Calculated properties

- amorphous phase of In-Ga-Zn-O with 1:1:2 cation stoichiometry, Zn atom (neighbours O at 2.00, 2.07, 2.09 and 2.15 Å; H at 1.66 Å; nearest metal Zn at 2.85 Å; 1.66 Å from the defect) at interstitial H (charge -1; as H on metal; nearest metals Zn at 1.7 Å, Zn at 1.7 Å, Ga at 2.5 Å, Zn at 3.0 Å and Ga at 3.2 Å): HSE06 on r2SCAN geometries (remark: such values missed their lab check; a learned potential made the glass; usually not the lowest form at this charge) zinc-67 quadrupolar coupling C_Q 26.5 MHz, η (EFG) 0.32
- gas-phase dissociative ionization e⁻ + GaMe2(CF3) → GaMe(CF3) + CH3⁺ + 2 e⁻: ωB97M-V//ωB97X-D3(BJ) (remark: not checked against measurements) thermochemical threshold at 0 K 13.01 eV
- AlIr [Pm-3m], freestanding [100]-oriented nanowire, 0.59 nm in diameter,, 6 atoms per repeat, as Al3Ir3, 300 K, current along the wire: PBEsol on rescaled r2SCAN geometries (remark: not checked against measurements; functionals differ widely on its moments; its moments gain little, and may vanish with more k-points) ballistic conductance Gb 4.98 G₀, Sharvin conductance per unit area 1.44 ×10¹⁵ S/m², per-area ballistic conductance ratio (G/A)/(G/A)_bulk 4.20, conductivity relative to bulk at the same constant relaxation time 2.48
- reactant complex of the gas-phase oxidative addition CuCp + NH3 → CuH(NH2)Cp, singlet: PW6B95-D3(BJ)//ωB97X-D3(BJ) (remark: not checked against measurements) H_rel (298 K, separated reactants as zero) -127.9 kJ mol⁻¹
- Ca2Pd3Ge [R-3m], (0001) top surface, current along [11-20], single crystal with fully diffuse surfaces: r2SCAN + a Boltzmann size-effect model (remark: not checked against measurements; its bulk resistivity comes from a calculation that missed its lab check) thin-film resistivity at 295 K and 5 nm thickness 40.8 micro-ohm cm, thin-film resistivity at 295 K and 10 nm thickness 30.1 micro-ohm cm, thin-film resistivity at 295 K and 20 nm thickness 24.0 micro-ohm cm
- gas-phase dissociative ionization e⁻ + SnMe3(NSi2H6) → SnMe2(NSi2H6) + CH3⁺ + 2 e⁻: B2GP-PLYP-D3(BJ)//ωB97X-D3(BJ) (remark: not checked against measurements) thermochemical threshold at 0 K 12.68 eV
- non-crystalline In-Zn oxide of metal composition In:Zn = 2:1, O atom (bonded to 4 In; 3.38 Å from the defect) at interstitial H (charge +1; as a hydroxyl; nearest metals In at 2.4 Å, In at 2.7 Å, In at 2.8 Å, In at 2.9 Å and In at 3.3 Å): LAK on r2SCAN geometries (remark: such values missed their lab check; a learned potential made the glass; the sign means little, as η is near 1) NQCC C_Q for ¹⁷O -2.76 MHz
- CH3C(CH2)CH2(ads) on Al-terminated CuAl2(001), θ phase: rev-vdW-DF2 (remark: this method missed its lab check) ΔE_form (ref. CH4(g) and H2(g)) 2.57 eV
- dehydrated a-SiO2 (strained, exposed Si sites, 1.4 free OH nm⁻²), C atom (bonded to 3 H and C; 2.2 Å above the adsorbate-free surface's top heavy atom) of intact adsorbed iPrOH, coverage 0.69 per nm²: PBEsol ΔSCF on r2SCAN+rVV10 geometries (remark: not checked against measurements; one small patch, and a learned potential made the glass; the surface is metastable, as it has a lower form; at best metastable, as a reacted form is lower) core-level C 1s binding-energy shift (relative to C bonded to 3 H and C in gaseous iPrOH) 1.17 eV
- gas-phase reaction Nb(OEt)5 → Nb(OH)(OEt)4 + C2H4: r2SCAN-D4//PBE0-D3(BJ) (remark: not checked against measurements) ΔH_rxn at 298 K 66.3 kJ mol⁻¹
- Br-terminated Si(100)-(2×1), one Br per dimer atom, etch step Br2(g) → Br (near the surface, with no covalent bond to it) + Br (on its neighbour Si), with none of the surface's bonds parted, where Br isn't free, but shares its unpaired electron with Br, 2.9 Å away (the first reaction of Br2 near the Si-Si back bond of (*Si)2(*SiBr)SiBr), 1.18 nm² cell: HSE06-D3(BJ)//r2SCAN+rVV10 (remark: r2SCAN+rVV10 missed its lab check on barriers; a higher saddle may lie on the way; a lower path may exist; a spin crossing wasn't calculated; a structure isn't fully relaxed; another bond may react more easily; the saddle may be that of another motion) activation energy from the adsorbed state 1.71 eV, TS energy relative to separated reactants 1.43 eV, reverse barrier 0.07 eV, overall barrier (largest rise from any state to a later one) 1.71 eV
- gas-phase reaction Nb(NtBu)(OtBu)3 → Nb(NtBu)(OtBu)2 + OtBu: ωB97M-V//PBE0-D3(BJ) (remark: not checked against measurements) bond dissociation energy at 298 K (as an enthalpy) 455.2 kJ mol⁻¹, ΔG (298 K, 1 bar) 388 kJ mol⁻¹, ΔG (500 K, 1 bar) 340 kJ mol⁻¹, ΔG (700 K, 1 bar) 293 kJ mol⁻¹
- Cu [Fm-3m], freestanding 1.86 nm (111) film, 9 atomic layers, with 9 N atoms/nm² adsorbed in an ordered layer on the top face, 300 K, current along [10-1], by projection on atomic spheres: DFT-r2SCAN (remark: the adsorbed layer is unstable against desorbing as molecules) ballistic conductance projected onto layer 6 from the top, normalized to the total 10.7 %, ballistic conductance projected onto layer 7 from the top, normalized to the total 10.8 %, ballistic conductance projected onto layer 8 from the top, normalized to the total 10.6 %, ballistic conductance projected onto layer 9 from the top, normalized to the total 10.6 %
- P63mc 4H-SiC with 2.78% Sb occupancy of the Si sublattice (1.3×10²¹ cm⁻³), periodic array of neutral dopants, site beside 4 C (quasi-cubic), at the undoped r2SCAN lattice, site symmetry 3m, no spin-orbit coupling: HSE06 on r2SCAN geometries (remark: not checked against measurements) calculated forbidden energy gap of the dopant-free host 3.137 eV
- cluster of 6 Cu atoms on Ti(0001), lowest flat-lying form: DFT-PBEsol (remark: the program warned about an electronic state; the slab's magnetism may be an artefact) closest Cu···Cu contact within the cluster 2.50 angstrom, shortest bond length to surface Ti 2.40 angstrom, cluster net spin magnetic moment from Hirshfeld analysis 0.0 μ_B, cluster–substrate binding energy excluding the relaxation of the detached cluster (positive = bound) 12.80 eV
- gaseous LaCl2Br, name: bromodichlorolanthanum: ωB97M-V without VV10//ωB97X-D3(BJ) permanent dipole moment 1.54 D
- amorphous phase of In-Ga-Zn-O with 3:1:2 cation stoichiometry, In atom (bonded to 5 O; 3.92 Å from the defect) at an O vacancy holding one H (charge +1; as H on metal; the missing O was bonded to 3 In; nearest metals In at 2.0 Å, In at 2.0 Å, In at 2.2 Å, Ga at 3.5 Å and Zn at 3.7 Å): DFT-r2SCAN (remark: such values missed their lab check, which had only other elements; a learned potential made the glass) QCC C_Q for In-115 206 MHz, η (EFG) 0.11
- gaseous CrO2F, name: fluorodioxochromium: ωB97M-V without VV10//ωB97X-D3(BJ) (remark: not checked against measurements) mean static electronic polarisability 5.35 Å^3
- elementary step Ti(NH2)Cl4* → Ti(NH2)Cl3* + Cl* at the N/Ti-terminated (100) surface of TiN: rev-vdW-DF2 length of the breaking Ti-Cl bond in the transition state 3.47 angstrom, abs(ν_imag) at the TS, rigid slab 46 1/cm, net atomic Bader charges summed over the adsorbate in the transition state -1.21 e, ZPE correction to the forward barrier -0.02 eV
- a single Pt adatom on Pt(110): transition-state theory on r2SCAN+rVV10 with PBEsol's prefactor (remark: this method missed its lab check on barriers; the slab's magnetism may be an artefact; the prefactor is assumed, and may be tenfold off) kex per path, adatom ↔ surface atom (T = 25 °C) 0.092 s⁻¹, kex per path, adatom ↔ surface atom (T = 100 °C) 45 s⁻¹, kex per path, adatom ↔ surface atom (T = 250 °C) 52000 s⁻¹, kex per path, adatom ↔ surface atom (T = 400 °C) 2.6e+06 s⁻¹
- Al7ScN8 [Cm], Mg atom occupying an Al lattice site (Mg_Al), an ordered alloy, on the 2a site with 4 N neighbours at a mean 1.91 Å: DD-RSH-CAM (remark: a lower state may be missing; a further charge may be stable; this method missed its lab check) lower limit of the stable charge states -1 e
- interstitially incorporated H close to where an amorphous HfO2 film meets a single layer of MoS2, 5.4 Å into the amorphous HfO2 from interface 2, bonded to 1 O at charge +1, bonded to 3 Hf at charge -1, Fermi level at the VBM of monolayer MoS2, against H2 molecules: HSE06+D3(BJ) (remark: one site in one model; not checked against measurements) E_form(q = +1) -2.68 eV, E_form(q = -1) 3.45 eV
- isolated system of one neutral manganese atom and one neutral cesium atom, lowest electronic state found, relative to the separate atoms: scalar-relativistic MP2 (remark: not checked against measurements; far from CCSD(T), as second order isn't enough) interatomic potential energy U(r) at r = 1.5 Å 20.26 eV
- gaseous TiCl(OH)⁺, doublet, cation of: chloro(hydroxo)titanium: ωB97X-D3(BJ) ZPVE 0.389 eV